Computed values

According to r²SCAN+U, Na3FeO4 (I-42m, #121) has a formation energy of -1.44 eV per atom.
According to r²SCAN, NiAs-type VP has a largest atomic moment of 1.14 μB, a magnetisation of 0.00 T, a size of the spin polarisation at Fermi level of 0.0 % and a lead of parallel spins over the best other order of -60.9 meV per magnetic atom.
At the r²SCAN level, RbNp3O8 (Cm, #8) shows a formation energy of -3.09 eV per atom.
At the r²SCAN level, BaPd2Zn3 (Cmcm, #63) shows a volume of 20.0 Å³ per atom.
At the PBE level, Gadox (Gd2O2S) shows a bulk modulus of 110 GPa.
At the r²SCAN+rVV10 level, NbMoI8 (Cc) shows a density of 5.52 g/cm³, an energy above competing phases of 75 meV/atom, a cohesive energy of 2.83 eV/atom and a states at Fermi level of 0.29 per eV per atom.
At the r²SCAN+rVV10 level, defect pyrochlore PbRuO3 (NM calculation) shows a formation energy of -1.18 eV per atom.
At the HSE06 level, NbSBr (I-4m2, #119) shows a calculated least direct gap of 0.73 eV.
At the HSE06 level, LuAuSi (F-43m, #216) shows a calculated least direct gap of 1.38 eV.
According to r²SCAN+U, CoFeF6 (P-1, #2) has a formation energy of -2.37 eV per atom.
At the HSE06 level, ArBeB2O3F2 (R32, #155) shows a calculated least direct gap of 9.22 eV, a density of 1.69 g/cm³ and an energy above competing phases of 78 meV/atom.
At the r²SCAN level, AlTiTaO6 (P2) shows a density of 6.39 g/cm³ and a cohesive energy of 6.91 eV/atom.